DFT results

Crystal	Space group	Case	Theory	Remark	Result
monoclinic TiAs2O7	C2/c, #15	-	HSE	-	calculated smallest direct gap 4.85 eV; D_calc 4.06 g/cc; E_compound − E_competing phases 16 meV per atom
tetragonal LiGeBO4	I-4, #82	-	r²SCAN	-	formation energy per atom -2.26 eV/atom
MgZn3O4	Pmn21	put: acceptor, on: cation, density: saturated, kelvin: 300, level: hse06-edges	py-sc-fermi, on r²SCAN's energies with HSE06's band edges	-	log₁₀ of the hole density p (cm⁻³) at 300 K 3.4; log10 of the dissolved acceptor concentration in cm⁻³ 18.6; Fermi energy E_F above the valence band maximum at 300 K 1.00 eV
trigonal Hf2Pd3Zn(0001) slab	P-3m1, #164	-	r²SCAN	on (0001), S next to Hf, H to Hf and Pd	activation barrier E_a for H2S(ads) dissociation calculated with the r2SCAN functional 0.12 eV; H2S dissociation TS energy (r2SCAN) -0.548 eV
Pd3Bi	Pmma	(101) surface	r²SCAN	-	surface energy per unit area 1.06 J/m²
hexagonal Zr5Ir3	P63/mcm, #193	-	r²SCAN	-	formation energy per atom -0.81 eV/atom
B20 MnSi(100) slab	P213, #198	slab: large	RPBE	-	E_ads(H) from RPBE -0.11 eV; E_ads(S) from RPBE -1.30 eV; RPBE adsorption energy difference E_ads(H) − E_ads(S) 1.19 eV
orthorhombic KTaB2O6	Pmn21, #31	-	r²SCAN	-	V/N 13.5 A^3/atom